Simulation summary

## single-atom vacancy on body-centred cubic Mo(211), without surface reconstruction
PBEsol results
remark: the same calculation in r2SCAN missed its lab check on pure metals' adatoms
Em (∥ [-111]): 0.97 eV
sum of the formation and migration energies for diffusion along [-111]: 1.84 eV
migration energy perpendicular to [-111]: 1.87 eV
E_f + Em for diffusion perpendicular to [-111]: 2.75 eV

## Y-doped polar orthorhombic ZrO2 (Pca2₁) with Y on 6.25% of cation sites and charge-compensating vacancies on 1.56% of O sites, (001)-oriented film at -3% epitaxial strain, biaxial, one Zr30Y2O63 special quasirandom structure, uniform switching through the Pbcm phase, oxygen ions passing through the cation planes
r²SCAN+rVV10 results
average relative displacement of anions and cations on polarization reversal: 0.704 Å
anion effective charge Z_eff averaged over its displacement: -1.93 e

## gas-phase dissociative electron attachment e⁻ + IrCp(C2Me2)(CO) → IrCp(C2Me2)⁻ + CO, C2Me2: 2-butyne
ωB97M-V//ωB97X-D3(BJ) results
remark: not checked against measurements; far from the other functionals
Eth (thermochemical, 0 K): 0.98 eV

## amorphous InGaZnO4 of low density (5.53 g/cm³), Zn atom (bonded to 4 O; 3.22 Å from the defect) at an O vacancy holding one H (charge +1; as H on metal; the missing O was bonded to 2 In and 1 Ga; nearest metals Ga at 2.0 Å, In at 2.1 Å, In at 2.7 Å, Ga at 3.0 Å and Zn at 3.3 Å)
HSE06 on r²SCAN geometries results
remark: such values missed their lab check; a learned potential made the glass; the sign means little, as η is near 1
⁶⁷Zn NMR quadrupolar coupling parameter C_Q: -18.5 MHz

## dimer-reconstructed Si(100)-(2×1) surface with each dimer atom capped by one H, etch step (*Si)2(*SiH)SiF + HF(g) → (*Si)(*SiH)SiF2 + *SiH (HF breaking the Si-Si back bond), 1.18 nm² supercell
ωB97M-V//r²SCAN+rVV10 with a CCSD(T) cluster correction results
remark: not checked against measurements
energy of adsorption before the reaction step (negative if bound): -0.34 eV
reaction energy relative to the separated reactants: -0.79 eV

## Kr–Pb pair (neutral atoms, isolated), pair potential normalized to the Coulomb repulsion of the bare nuclei, lowest electronic state obtained
scalar-relativistic r²SCAN results
remark: not checked against measurements; lacks spin-orbit coupling, which matters here
Coulomb screening function at an internuclear distance of 1.1 Å: 0.00458
Coulomb screening function at an internuclear distance of 1.2 Å: 0.00335
Coulomb screening function at an internuclear distance of 1.3 Å: 0.00248
Coulomb screening function at an internuclear distance of 1.4 Å: 0.00185
Coulomb screening function at an internuclear distance of 1.5 Å: 0.00138
Coulomb screening function at an internuclear distance of 1.6 Å: 0.00103

## amorphous HfO2 film on a monolayer of WS2, S atom (bonded to 3 W at 2.39 to 2.40 Å; 1.6 Å into the monolayer WS2 from the interface) in a stack
PBEsol ΔSCF on HSE06+D3(BJ) geometries results
remark: atoms' shifts narrowly missed their lab check; one small model of the interface
core-level S 2p binding-energy shift (relative to the mean line inside the monolayer WS2): 0.01 eV
initial-state part of the S 2p shift (relative to the mean line inside the monolayer WS2): 0.01 eV
final-state (screening) part of the S 2p shift (relative to the mean line inside the monolayer WS2): 0.00 eV

## HOCl + Si(OH)2(GeH3)2 → HCl + Si(OH)2(GeH3)(OGeH3) (in water), undissociated solutes at 1 mol L⁻¹ in pure water, no explicit solvent molecules
PBE0-D3(BJ)/SMD//B3LYP-D4 results
remark: checked against only a few measurements
change in Gibbs energy on reaction at 25 °C: -365.8 kJ mol⁻¹

## elementary step AlBr* → Al* + Br* on the Al-terminated (110) surface of Al3Ti
rev-vdW-DF2 results
remark: this method puts whole depositions too far uphill
energy change of the surface reaction, each species adsorbed on its own: 0.22 eV

## cubic HfN in Fm-3m, Mo impurity, Δμi ≤ 0 and vacancy E_f ≥ 0 as the only bounds on the rich limits, no limits from other compounds
RPBE on r²SCAN geometries results
remark: not checked against measurements
equilibrium interstitial diffusion activation energy Q in the Hf-rich limit, measured from its lowest-energy site: 9.16 eV
equilibrium interstitial diffusion activation energy Q in the N-rich limit, measured from its lowest-energy site: 9.93 eV

## clean Co(0001), surface Co atom (bonded to 9 Co, and to Mo of the adsorbate; 0.1 Å below the adsorbate-free surface's top heavy atom) beside reacted MoOCl4 (split into Cl2MoO (on Co) and 2 × Cl (on Co)), coverage = 1.19/nm2
PBEsol ΔSCF on r²SCAN+rVV10 geometries results
remark: its lab check passed, but had no case like this; its calibration, in a metal, may not carry over; other products may be lower; about the mean of a spin-split line
Co 2p3/2 binding energy (referenced to the Fermi level, calibrated to one measured line): 778.66 eV

## hexagonal Hg in P6/mmm, crystal structure from r2SCAN
LAK + Boltzmann transport with a constant mean free path results
remark: not checked against measurements; the lattice has imaginary phonons at 295 K in one or more functionals
transverse orbital magnetoresistance ratio averaged over three axes for field times mean free path of 100 T nm: 1.1 %
transverse orbital magnetoresistance ratio averaged over three axes for field times mean free path of 1000 T nm: 43 %
relative resistivity change from orbital motion in a longitudinal magnetic field, averaged over three axes at Bℓ = 100 T nm: 0.15 %
relative resistivity change from orbital motion in a longitudinal magnetic field, averaged over three axes at Bℓ = 1000 T nm: 4.9 %